First-principles data

- monoclinic MnBiO₃ (space group Cc): HSE06+D3 formation energy from the elements -1.54 eV atom⁻¹